At the r2SCAN+rVV10 level, a surface Hf atom (bonded to 6 O, and to Cl of the adsorbate; 1.1 Å below the adsorbate-free surface's top heavy atom) beside intact adsorbed BCl3 on clean monoclinic HfO₂(001) surface (coverage 0.95 per nm²) (remark: the surface is metastable, as it has a lower form; at best metastable, as a reacted form is lower; a bond of the surface opens) shows a shortest bond length Hf-O of 1.99 Å, a longest bond length Hf-O of 2.55 Å and a bond length Hf-Cl (to the adsorbate) of 3.09 Å.